DFT results

Calculations on the reaction Si-O + H2S → Si-SH + H-O of one molecule with one Si-O bond in organosilicate glass (SiCOH) with one methyl group to each Si (modelled as Si22C22O33H66) (at one 1.63 Å bond picked as typical, with the attacked Si bonded to 3 O and 1 C, and the leaving O to 2 Si at an angle of 133° to the bond) with PBE0-D3(BJ) on r2SCAN+rVV10 geometries (remark: the same calculation in r2SCAN+rVV10 missed its lab check on reaction energies; the glass is a bond-switching model) yield a ΔrE relative to the infinitely separated molecule and glass, negative if exoergic of 0.75 eV.
Calculations on a W atom (in ClO2W; bonded to 2 O and Cl, and to Cu of the surface) of reacted WO2Cl2 (split into ClO2W (on Cu) and Cl (on Cu)) on bare Cu(111) slab (coverage 1.14 per nm²) with PBEsol ΔSCF on r2SCAN+rVV10 geometries (remark: not checked against measurements; other products may be lower; less sure for a transition metal in a compound) yield an EB(W 4f7/2) + Φ(adsorbate-free surface) − EB(W 4f7/2, W bonded to 2 O and 2 Cl in WO₂Cl₂ gas) of -4.18 eV.